First-principles data

SiC (space group No. 156) (+2% uniaxial deformation along [1-100], cell otherwise fixed) was studied in GFN1-xTB (tight binding), where its electron effective mass equals 0.61 m_0. Experimentally, unstrained SiC (phase not stated) has an electron mass of 0.6 m_e (mean value).
Within DFT-PBEsol, TiB (space group No. 141) is found to have a bulk modulus B of 220 GPa.